DFT results

Within HSE06 hybrid DFT, the (O_{N} + Vac_{B}) complex in h-BN (at the measured lattice, charge -1, spin 1/2, about C2v symmetry, nucleus: B with 3 N at 1.44 to 1.46 Å, 3.8 Å from the atom with the most spin, mean of 2 alike) (remark: in a test radical the isotropic part was over 25% off the all-electron value) is found to have a principal ¹¹B hyperfine coupling constant of smallest magnitude of 4.39 MHz, a principal ¹¹B hyperfine coupling constant with the second-largest absolute value of 4.56 MHz, a ¹¹B principal hyperfine component Azz (largest in magnitude) of 6.62 MHz and a core-polarization contribution to the ¹¹B isotropic hyperfine coupling constant of -0.23 MHz.